Computed values

r2SCAN gives interstitial hydrogen in amorphous indium zinc oxide (In:Zn = 1:2) (+1 charge state, OH with O bonded to Zn (2.00 Å) and In×2 (2.17/2.24 Å), d(H···O) = 1.53 Å to the next O) (remark: a learned potential made the glass; this method's wavenumbers just missed their lab check) a harmonic O-H stretch wavenumber of 2631 cm-1, a O-H bond length of 1.020 Å and a Bader charge of H of 0.61 e.
r²SCAN molecular dynamics gives a recoiling O atom in MgO in Fm-3m (bonded to 6 Mg, 184-atom cell at 0 K, kicked along [0.2 -0.44 1], 26° from pointing at a bonded neighbour, on a line that passes 0.8 Å from the Mg atom 4.6 Å ahead, one trajectory after a recoil of 42.8 eV) a number of vacant Mg sites left of 0.00, a number of vacant O sites left of 1, a number of atoms left out of place (interstitial, shifted or on another element's site) of 2, a number of atoms that took a like atom's site of 1 and a final distance of the struck atom from its site of 2.9 Å.